Simulation summary

Q: What does CCSD(T)//ωB97X-D3(BJ) give for dissociative electron ionisation of isolated RhF₂(NH₂) (products: RhF₂, NH₂⁺, 2 e⁻) (remark: not checked against measurements; a ground state's spin is unsure)?
A: The thermodynamic energy threshold E_thr at 0 K is 13.02 eV.

Q: What does CCSD(T)//ωB97X-D3(BJ) give for the gas-phase reaction e + COBr₂ → CBr₂ + O⁺ + 2e (remark: not checked against measurements)?
A: The thermodynamic energy threshold E_thr at 0 K is 20.68 eV.

Task: estimate the ωB97M-V//ωB97X-D3(BJ) result for the gas-phase dissociative ionization e⁻ + BH2(NMe3) → BH2 + NMe3⁺ + 2 e⁻ (remark: not checked against measurements).
Answer: thermodynamic energy threshold E_thr at 0 K 9.38 eV

Q: What does B2GP-PLYP-D3(BJ)//ωB97X-D3(BJ) give for the gas-phase dissociative electron attachment e⁻ + VMe2 → VMe + CH3⁻ (remark: not checked against measurements)?
A: The thermodynamic energy threshold E_thr at 0 K is 2.44 eV.